Simulation summary

- bare Ta(110), surface Ta atom (bonded to 10 Ta, and to O of the adsorbate; 0.1 Å above the adsorbate-free surface's top heavy atom; Ta-Ta 2.76 to 3.51 Å, Ta-adsorbate O 2.44 Å) beside intact adsorbed hexafluoroacetylacetone (enol), coverage 0.81 per nm²: PBEsol ΔSCF on r²SCAN+rVV10 geometries (remark: its lab check passed, but had no case like this) core-level Ta 4f7/2 binding energy (from the Fermi level, calibrated to one measured line) 22.05 eV, core-level Ta 4f7/2 binding-energy shift (relative to the substrate's own line) 0.48 eV
- a-SiO$_{2}$ surface, OH coverage 4.1 nm⁻², reaction O-H* + O-POCl2* → (O)2POCl* + HCl (later ligand exchange; following O-H* + POCl3 → O-POCl2* + HCl; the grafted P is bonded to one O of the surface), 1.45 nm² simulation cell: transition-state theory on r²SCAN+rVV10 (remark: this method missed its lab check on barriers; one patch of a glass that a learned potential made) log10 of the rate constant of crossing the barrier in s⁻¹ (100 °C) -13.2, log10 of the rate constant of crossing the barrier in s⁻¹ (200 °C) -8.0, log10 of the rate constant of crossing the barrier in s⁻¹ (300 °C) -4.6, log10 of the rate constant of crossing the barrier in s⁻¹ (400 °C) -2.2
- VN (space group P-6m2), Mg migration by the vacancy mechanism, on V's site, paired with a vacancy of V, rich limits set by the pure elements or spontaneous vacancies, ignoring other compounds: PBEsol on r²SCAN geometries (remark: the same calculation in r2SCAN missed its lab check; a structure wasn't relaxed in its final electronic state; diffusion in real samples may be far faster) activation energy of diffusion with equilibrium vacancies (V-rich) 6.90 eV, activation energy of diffusion with equilibrium vacancies (N-rich) 4.14 eV
- ZrO$_{2}$ (polar orthorhombic Pca2₁) doped with Ga on 6.25% of the cation sublattice and charge-balanced by vacancies on 1.56% of O sites, +2% biaxially strained (001) film, disorder represented by a single Zr$_{30}$Ga$_{2}$O$_{63}$ SQS, concerted polarization flip via Pbcm as the oxygens pass between cations from one side of their plane to the other: r²SCAN+rVV10 mean travel of the anions relative to the cations 0.800 Å, effective charge of an anion over its travel -2.06 e
- Ti_i in amorphous Si$_{4}$O$_{5}$N$_{2}$, total charge +1, sample mean over the set of cells: r2SCAN meta-GGA (remark: a learned potential made the glass; an electronic state is unsure; a saddle is unconfirmed) Bader charge of Ti (at the transition state of migration) 1.39 e, net spin moment (at the transition state of migration) 3 μB, distance from Ti to its nearest atom (at the transition state of migration) 2.07 Å, strain energy of the glass (at the transition state of migration) 2.91 eV
- amorphous phase of In-Ga-Zn-O with 4:1:1 cation stoichiometry, O atom (neighbours Ga at 1.87 Å (which has 4 O), Ga at 1.98 Å (4 O), Zn at 2.05 Å (3 O), In at 2.18 Å (5 O); 2.54 Å from the defect) at an O vacancy (charge 0; the missing O was bonded to 2 In, 1 Ga and 1 Zn; nearest metals Zn at 1.7 Å, Ga at 1.7 Å, In at 2.4 Å, In at 2.4 Å and Ga at 3.3 Å): r²SCAN with a full core hole (remark: such values missed their lab check; a learned potential made the glass) shift of the onset of the O K-edge absorption (relative to the same atom without the defect) -0.41 eV, shift of the centroid of the O K-edge absorption (relative to the same atom without the defect) -0.07 eV
- an O vacancy with added H near the interface of amorphous HfO2 on amorphous SiO2 (model 2), 0.3 Å into the amorphous HfO2 from interface 1: HISS (remark: one site in one model; shallow levels aren't counted; the passivant doesn't stay bonded at the defect) stable charge with the Fermi level at the VBM of amorphous HfO2 3 e, stable charge with the Fermi level at the CBM of amorphous HfO2 -1 e
- monoclinic HfO2 (space group P21/c), C on O's site next to Zr on Hf's site, charge -1, spin 1/2, on the O site with 4 Hf at a mean 2.20 Å, about C1 symmetry, nucleus: C with 3 Hf at 2.15 to 2.27 Å and 1 Zr at 2.18 Å, part of the defect and with the most spin: PBEsol on HSE06 geometries (remark: this charge is never the stable one) isotropic ¹³C hyperfine coupling a 27.4 MHz, axial ¹³C hyperfine coupling b (A∥ = a + 2b) 53.5 MHz, net spin on the atom (in its Voronoi cell) 0.640 electrons
- ScAl (space group Pm-3m), Pd on Al's site: r2SCAN meta-GGA (remark: not checked against measurements) solution energy (against bulk Pd and bulk Al) -0.63 eV
- OH adsorbed on F-precovered Ir(211) with 12.8 F atoms per nm², periodic surface cell of 1.09 square nanometres: rev-vdW-DF2 (remark: this method missed its lab check on clean surfaces; the layer rearranges into a higher form than its reference, and a lower one may exist) formation energy (against H2O(g) and H2(g)) -0.02 eV, change in adsorption energy from the clean surface (positive if weaker) 0.66 eV
- clean InAs(110) slab, band of the antisymmetric Si-C stretch of CH3 bonded to Si (mixed with the rock of CH3 bonded to Si; one mode per cell) at the reacting site after the step SiMe3(NMe2) → SiMe3* + NMe2*, slab model with a cell area of 1.6 nm²: DFT (PBEsol) (remark: not checked against measurements; the product may have lower forms) infrared intensity (per cell, field normal to the surface) 0.2 km/mol
- aqueous-phase reaction of H2O with Si(SiH$_{3}$)F$_{2}$-SiH$_{3}$ (Si cluster model) that breaks the Si-Si bond, microsolvated by 2 additional waters, in pure water, associative channel: ωB97M-V/C-PCM//B3LYP-D4 (remark: this method missed its lab check) Gibbs energy barrier at 25 °C (largest rise from the reactants or any minimum reached first) 104.5 kJ/mol, log10 of the Eyring rate per bond in s⁻¹ (25 °C, in pure water) -5.5
- a bilayer of GaSe-type GaInS2 (S-In-Ga-S from the bottom) on SnSe2 in AbC BaaB stacking, sites lettered from the bottom, anions in capitals, strained to a common lattice: r²SCAN+rVV10 (remark: not checked against measurements) valence band maximum relative to the vacuum above (at 0.24 of the way from Γ to M) -5.882 eV, share of the valence band maximum on layer 1 from the bottom 100 %, share of the valence band maximum on layer 2 from the bottom 0.00 %, conduction band minimum relative to the vacuum above (at M) -4.884 eV, share of the conduction band minimum on layer 1 from the bottom 98 %, share of the conduction band minimum on layer 2 from the bottom 2 %
- amorphous ternary oxide containing indium and zinc in a mole ratio of 2 to 1, H atom (of a hydroxyl; nearest O at 0.970 and 2.15 Å; its O has In at 2.21 Å (which has 6 O), In at 2.27 Å (5 O)) at interstitial H (charge -1; as a hydroxyl; nearest metals Zn at 2.3 Å, In at 2.5 Å, In at 2.7 Å, In at 2.8 Å and In at 2.9 Å): LAK on r²SCAN geometries (remark: such values missed their lab check, which had only other elements; a learned potential made the glass; it may ionize in a larger cell; metals trap two of the electrons, and in HSE06 such forms are almost never as stable as charge +1) quadrupole coupling C_Q of ²H 0.278 MHz, field-gradient asymmetry η 0.05
- N diffusion along the coincidence interface of Ru(0001) with Ti(0001), 16:13 surface cells in registry, relative rotation 13.9°, titanium strained by 2.2% and 2.2%: r2SCAN meta-GGA (remark: this method missed its lab check; an idealized interface; the defect probably lies lower away from the interface) activation energy including any defect formation (along [2-1-10]) 0.44 eV, activation energy including any defect formation (along [01-10]) 0.44 eV, activation energy in the easiest direction minus the bulk's -0.56 eV, activation energy in the easiest direction minus the bulk's, plus the segregation energy -4.48 eV
- 3C-gallium phosphide, S–S complex (S$_{P}$–S$_{P}$), charge +1, spin 1/2, about C2v symmetry, nucleus: P with 4 Ga at 2.35 to 2.36 Å, 9.75 Å from the atom with the most spin, mean of 2 alike: r²SCAN on HSE06 geometries (remark: this charge is never the stable one; rough, as it's sensitive to the k-mesh; the isotropic part lacks core polarization) isotropic ³¹P hyperfine coupling a 36.9 MHz, axial ³¹P hyperfine coupling b (A∥ = a + 2b) 1.05 MHz
- gaseous NbF5(thf)⁺, doublet, in loosely held pieces, cation of: pentafluoro(tetrahydrofuran)niobium: ωB97X-D3(BJ) Hirshfeld charge on the Nb atom 1.18 e, least positive Hirshfeld charge on one F atom -0.29 e, most positive Hirshfeld charge on one F atom -0.19 e, Hirshfeld spin population on the Nb atom 0.00, Hirshfeld spin population on each F atom 0.00
- reaction Ru(C2H5)Cp(CO)2(g) + 71/12 O3(g) → Ru(s) + 9 CO2(g) + 13/4 H2(g) + 7/4 H2O(g): r²SCAN+rVV10//rev-vdW-DF2 (remark: this method missed its lab check, putting depositions too far uphill) electronic reaction energy -46.39 eV, reaction free energy with each gas at 1 bar (200 °C) -50.89 eV, reaction free energy with each gas at 1 bar (300 °C) -51.76 eV, reaction free energy with each gas at 1 bar (400 °C) -52.63 eV
- a shorted capacitor of wurtzite Al0.86B0.14N (0001) between Nb-ended NbN(111) electrodes, 8 cation planes thick, ordered alloy with zigzag chains of the rarer cation, rock-salt NbN strained to fit the film, single domain: PBEsol on r²SCAN+rVV10 geometries (remark: not checked against measurements; an electrode reconstructed; an interface reacted) out-of-plane electric field in the film (negative if it opposes the polarization) 2.3 MV/cm
- an O vacancy with added 2 H near the interface of Al2O3 on Al0.25Ga0.75N(0001), 0.8 Å into the amorphous Al2O3 from interface 1, the Ga face, (0001), of Al0.25Ga0.75N against Al2O3: HISS (remark: one site in one model; a nearby site is lower; a lower state of another sort isn't counted; a lower structure may be missing; not checked against measurements) passivation reaction energy (negative if exothermic) exchanging atoms with H2 molecules (Fermi level at mid-gap of Al0.25Ga0.75N) -0.31 eV
- dimerized silicon (100)-(2×1) whose dimers each carry one hydrogen atom and one OH group, the latter always on the same side of the row, reaction O-H* + O-Zr(C5H5)(NMe2)2* → (O)2Zr(C5H5)(NMe2)* + HNMe2 (later ligand exchange; following O-H* + ZrCp(NMe2)3 → O-Zr(C5H5)(NMe2)2* + HNMe2; the grafted Zr is bonded to one O of the surface), computational cell spanning 1.18 nm^2: r²SCAN+rVV10 (remark: may be largely strain) change in the cell's outward dipole (after the step, with any gaseous product gone, from the surface before the step) -0.04 e Å
- reaction Co(tmeda)Cl2* → Co(CH3N(CH2)CH2CH2N(CH3)CH3)Cl2* + H* on Co/Si-terminated CoSi(100) precovered with 3.8 I per nm², 1.56 nm² cell, tmeda: tetramethylethylenediamine: rev-vdW-DF2 (remark: the search may have missed a lower arrangement of the layer) C-H distance in the transition state (breaking bond) 1.60 Å, magnitude of the transition state's imaginary frequency (rigid slab) 737 cm-1, net Bader charge on the adsorbate in the transition state -0.35 e, zero-point correction to the forward barrier -0.13 eV
- amorphous ZrO2, one triplet O2 molecule, at one cell's lowest site, centred 1.92 Å from the nearest atom of the undisturbed glass, closest contact O to Zr 2.37 Å, at rest: r²SCAN+rVV10 (remark: a learned potential made the glass; the search can miss sites where the gas takes an electron or reacts) harmonic wavenumber of the guest with the glass held still (highest mode) 1480 cm-1, harmonic wavenumber of the guest with the glass held still (2nd highest mode) 310 cm-1, harmonic wavenumber of the guest with the glass held still (3rd highest mode) 250 cm-1, harmonic wavenumber of the guest with the glass held still (4th highest mode) 240 cm-1, harmonic wavenumber of the guest with the glass held still (5th highest mode) 150 cm-1, harmonic wavenumber of the guest with the glass held still (6th highest mode) 120 cm-1
- amorphous ternary oxide containing gallium and zinc in a mole ratio of 5 to 1, O atom (neighbours Ga at 1.87 Å (which has 5 O), Ga at 1.89 Å (6 O), Ga at 1.99 Å (4 O); 3.58 Å from the defect) at interstitial H (charge -1; as H on metal; nearest metals Ga at 1.6 Å, Zn at 2.0 Å, Ga at 3.1 Å, Zn at 3.1 Å and Zn at 3.2 Å): LAK on r²SCAN geometries (remark: such values missed their lab check; a learned potential made the glass; usually not the lowest form at this charge; includes a lasting rearrangement of the glass) quadrupole coupling C_Q of ¹⁷O 3.85 MHz, field-gradient asymmetry η 0.57
- amorphous phase of In-Ga-Zn-O with 3:1:1 cation stoichiometry, O atom (bonded to 3 In and 1 Ga; 3.70 Å from the defect) at interstitial H (charge -1; as H on metal; nearest metals In at 1.8 Å, In at 2.2 Å, In at 2.8 Å, Ga at 3.6 Å and In at 3.6 Å): HSE06 on r²SCAN geometries (remark: such values missed their lab check; a learned potential made the glass; the structure isn't a minimum in HSE06; usually not the lowest form at this charge; includes a lasting rearrangement of the glass) quadrupole coupling C_Q of ¹⁷O 4.96 MHz
- breaking of the Si-O bond in Si(OH)$_{2}$F-OH with H$_{2}$PO$_{4}$⁻ as the aqueous etching species, 3 extra explicit H2O, [etchant] = 1 M, associative pathway: ωB97M-V/SMD//B3LYP-D4 (remark: this method missed its lab check) Gibbs energy barrier at 25 °C (largest rise from the reactants or any minimum reached first) 31.7 kJ/mol, log10 of the Eyring rate per bond in s⁻¹ (25 °C, 1 mol/L of etchant) 7.2, log10 of the second-order Eyring rate constant per bond in L mol⁻¹ s⁻¹ (25 °C, dilute limit) 7.5
- wurtzite AlN (space group P63mc), Y on Al's site, charge +1, spin 1/2, about Cs symmetry, nucleus: N with 4 Al at 1.85 to 1.91 Å, 2.78 Å from the atom with the most spin, mean of 2 alike: HSE06 hybrid DFT principal ¹⁴N hyperfine value (smallest in size) -0.88 MHz, principal ¹⁴N hyperfine value (middle in size) -0.90 MHz, principal ¹⁴N hyperfine value (largest in size) 10.7 MHz, core-polarization part of the isotropic ¹⁴N hyperfine coupling -3.74 MHz
- amorphous ternary oxide containing indium and zinc in a mole ratio of 1 to 1, O atom (bonded to 3 In at 2.08 to 2.16 Å), undefected host, quenched structure no. 7: LAK on r²SCAN geometries (remark: such values missed their lab check; a learned potential made the glass) quadrupole coupling C_Q of ¹⁷O 3.90 MHz
- transition state for the gas-phase abstraction reaction Ti(CH$_{3}$)Cl$_{3}$ + Cl → Ti(CH$_{2}$)Cl$_{3}$ + HCl, on the doublet potential energy surface: ωB97X-D3(BJ) C-H distance (breaking bond) 1.36 Å, C-H Mayer bond order (breaking bond) 0.40, Cl-H distance (forming bond) 1.48 Å, Cl-H Mayer bond order (forming bond) 0.58
- amorphous phase of In-Ga-Zn-O with 3:1:2 cation stoichiometry, Zn atom (bonded to 4 O; 3.62 Å from the defect) at interstitial H (charge -1; as H on metal; nearest metals Ga at 1.7 Å, In at 1.9 Å, In at 2.3 Å, Zn at 3.2 Å and Ga at 3.5 Å): HSE06 on r²SCAN geometries (remark: such values missed their lab check; a learned potential made the glass; usually not the lowest form at this charge) quadrupole coupling C_Q of ⁶⁷Zn -15.5 MHz
- fluorinated bixbyite-type In$_{2}$O$_{3}$(111) with 3.4 F atoms/nm² in bridge sites, surface In atom (bonded to 4 O and F, and to Cl of the adsorbate; 1.2 Å below the adsorbate-free surface's top heavy atom) beside reacted SiMe3Cl (split into C3H9FSi (with F from the slab, with no bond to the surface) and Cl (on In)), surface coverage 0.56 nm⁻²: r²SCAN ΔSCF on r²SCAN+rVV10 geometries (remark: its lab check passed, but had no case like this; other products may be lower) core-level In 3d5/2 binding-energy shift (relative to the substrate's own line) 0.56 eV, initial-state part of the In 3d5/2 shift (relative to the substrate's own line) 0.43 eV, final-state (screening) part of the In 3d5/2 shift (relative to the substrate's own line) 0.13 eV
- aqueous Al(OH)F(H$_{2}$O)-NHAl(OH)$_{2}$(H$_{2}$O) + F⁻ reaction (Al–N cleavage, AlN cluster model), plus 3 explicit H2O, etchant conc. 1 M, route beginning with attachment of the incoming group to the metal: ωB97M-V/SMD//B3LYP-D4 (remark: this method missed its lab check; includes the metal's uptake of water; the metal may hold too few waters; forms with a further bridge, which can be much lower, were left out) Gibbs energy of the reactant complex relative to the separated reactants (25 °C) -1.8 kJ/mol, Gibbs energy of the first transition state relative to the separated reactants (Al-F forms and H transfer, 25 °C) 8.1 kJ/mol, Gibbs energy of the intermediate relative to the separated reactants (with the bond whole and a new group other than water on the metal, 25 °C) -31.6 kJ/mol, Gibbs energy of the second transition state relative to the separated reactants (Al-N breaks, 25 °C) 15.2 kJ/mol, Gibbs energy of the product complex relative to the separated reactants (25 °C) -71.0 kJ/mol